gaseous Li(thd), thd: 2,2,6,6-tetramethyl-3,5-heptanedionato | PBE0-D3(BJ) | Li-L bond length (L bound through O) 1.765 angstrom | partial charge on the central Li from IAO population analysis 0.88 e | net atomic charge of the central lithium atom by Bader partitioning 0.91 e
gaseous Li(dmae), name: (2-dimethylaminoethoxo)lithium | ωB97X-D3(BJ) | lithium–oxygen distance 1.697 angstrom | lithium–nitrogen distance 2.030 angstrom | θ(N–Li–O) 97 °
gaseous Li(OAc), name: (acetato)lithium | ωB97X-D3(BJ) | center-to-ligand Li-O separation 1.845 angstrom | angle O-Li-O 74 °
gaseous Li(OiPr) | PBE0-D3(BJ) | Li-L bond length (L bound through O) 1.584 angstrom | partial charge on the central Li from IAO population analysis 0.93 e | net atomic charge of the central lithium atom by Bader partitioning 0.91 e